{"formula": "D88 Zr₅Si₃", "xc": "phonons alone in r2SCAN, at 300 K", "electronic mean free path ℓ at room temperature from r²SCAN, with any spin–orbit coupling correction included [nm]": 7.0, "electron-phonon resistivity ρe-ph at room temperature [μΩ-cm]": 38.58}
{"formula": "CaTa₃ON₅(101) surface", "sg": "P1", "xc": "DFT (r2SCAN)", "E_surf [J/m²]": 1.5}
{"formula": "Hf₁₄Zr₂C₉", "sg": "P3m1", "xc": "DFT-PBEsol", "mean atomic volume [A^3/atom]": 15}
{"formula": "Cu₂In₂Te₃S", "sg": "C2", "xc": "r2SCAN+rVV10", "heat of formation [eV atom⁻¹]": -0.4}